The (10-10) face of Hf3Sb2S3 in #189 (18.7 Å film) was studied in PET-MAD-S 1.6 (machine-learned potential), where its surface energy per unit area equals 1.26 J/m2.
Within r2SCAN+D3(BJ), a neutral vacancy on the Hf sublattice (site 3 of 3) in Hf3TiS8 in #10 (24-atom cell, from the pure elements) (remark: doubtful) is found to have a formation enthalpy of 9.94 eV.
YScN2 in P4/mmm was studied in PBE, where its stiffness matrix element C44 equals 138.7 GPa, its ν (Hill average) equals 0.195, its polycrystalline longitudinal elastic wave velocity vl equals 8.316 km s⁻¹, its transverse elastic wave velocity in the polycrystal equals 5.117 km s⁻¹ and its θD^el equals 710.5 K.
Within r2SCAN+rVV10, a sheet of Bi2Sb2Se3Te3 in Pm (2 layers) (remark: doubtful) is found to have a conduction band minimum below the vacuum level of 4.70 eV.